First-principles data

LAK on r2SCAN geometries gives a Ga atom (bonded to 4 O at 1.83 to 1.88 Å) (the higher in coupling of 2 such) in melt-quenched amorphous InGaZnO₄ (quench rate 3 K/ps) (defect-free quenched configuration #8) (remark: such values missed their lab check; a learned potential made the glass) a ⁷¹Ga NMR quadrupolar coupling parameter C_Q of 11.9 MHz.